Computed values

Formula & Symmetry & Functional & Bulk modulus K [GPa] \\
\hline
Bi3InSe6 & P21/m & r2SCAN+rVV10 & 30 \\
Y6NiS5 & C2/m & r2SCAN & 83 \\
Ba3Er2Cu2PtO10 & C2/m & r2SCAN & 120 \\
hexagonal Sr₂NiPdP₂ & P6̄m2, no. 187 & r2SCAN & 82 \\
SnICl & Pnma & r2SCAN+rVV10 & 16 \\
4H-SnSe₂ & - & r2SCAN+rVV10 & 32 \\
monoclinic KSmPdO₃ & C2/m, no. 12 & r2SCAN & 85 \\
orthorhombic Sr₄In₃Si & Pmm2, no. 25 & r2SCAN & 33 \\
tetragonal TaNb₄Sb₄ & I4/m, no. 87 & r2SCAN & 102 \\
hexagonal Nb₂MnSi₃ & P6₃/mmc, no. 194 & r2SCAN & 211 \\
monoclinic TaNbCo₂ & P2₁/m, no. 11 & r2SCAN & 204 \\
rhombohedral Zr₃NbCo₈ & R3m, no. 160 & r2SCAN & 175 \\
monoclinic Nb₅VRu₄ & C2/m, no. 12 & r2SCAN & 227 \\
trigonal Ba₃MnSn₂O₉ & P3̄m1, no. 164 & r2SCAN+U & 160 \\
monoclinic CaC & C2/m, no. 12 & r2SCAN+rVV10 & 32 \\
orthorhombic SrMgAuZn₂ & Imm2, no. 44 & r2SCAN & 55 \\